monoclinic Cs₃ScSe₆U₂ in C2/m, #12 was studied in r2SCAN+rVV10, where its shortest Sc–Se bond length equals 2.78 angstrom, its shortest U–Se bond length equals 2.95 angstrom and its shortest Cs–Se bond length equals 3.53 angstrom.
monoclinic Au₅Cu₄Ga₂ in C2/m, #12 was studied in r2SCAN, where its shortest Au–Ga bond length equals 2.62 angstrom, its shortest Cu–Au bond length equals 2.63 angstrom and its shortest Cu–Ga bond length equals 2.65 angstrom.